Simulation summary

Formula, Case, Theory, Remark, Result
the B20 CoSi(001) / 7.8 C atoms per nm² / B20 CoSi(001) junction, "listed from the bottom up, close-packed rows parallel", DFT (PBEsol), the same calculation in r2SCAN missed its lab check; an idealized interface; a lower structure may exist, separation energy per unit area at the weakest plane 3.33 J/m2
Ir(CCHCHCHCH)(CH2CHCHCH2) (with cyclic CCHCHCHCH) adsorbed on the Ir(211) slab, -, r2SCAN+rVV10//rev-vdW-DF2, the same calculation in rev-vdW-DF2 missed its lab check, "E_f [reference phases: Ir(s), CH4(g), H2(g)] 6.44 eV"